r2SCAN+rVV10 predicts that monoclinic AgPb2Br5 (space group No. 15) has a mean on site force constant (Ag) of 35 N/m, a mean on site force constant (Pb) of 43 N/m and a mean on site force constant (Br) of 45 N/m.
r²SCAN gives chalcopyrite MgSnAs2 (space group I-42d) a Frohlich binding (hole) of 8 meV and a Frohlich binding (electron) of 4 meV.